Computed values

DFT-r2SCAN run on Ba2LaHfO6 (C2/m) (remark: has imaginary modes; without LO-TO splitting) finished: highest Γ-point phonon frequency = 696 cm^-1
r²SCAN+rVV10 run on Ca4Sb2Te (I-42d) (remark: without LO-TO splitting) finished: highest Γ-point phonon frequency = 216 cm^-1
r²SCAN+U run on CrTiMoO6 (P42nm) (remark: without LO-TO splitting) finished: highest Γ-point phonon frequency = 800 cm^-1
DFT-r2SCAN run on ScTaO4 (P2_1/c) (remark: without LO-TO splitting) finished: highest Γ-point phonon frequency = 865 cm^-1
DFT-r2SCAN run on cubic RuSe2 (remark: without LO-TO splitting) finished: highest Γ-point phonon frequency = 276 cm^-1
r²SCAN+rVV10 run on AgBiTe2 (R-3m) (remark: has imaginary modes; without LO-TO splitting) finished: highest Γ-point phonon frequency = 120 cm^-1
r²SCAN+U run on BaFeSn2F8 (P-1) (remark: without LO-TO splitting) finished: highest Γ-point phonon frequency = 468 cm^-1
DFT-r2SCAN run on CaAuAl (Pnma) (remark: without LO-TO splitting) finished: highest Γ-point phonon frequency = 276 cm^-1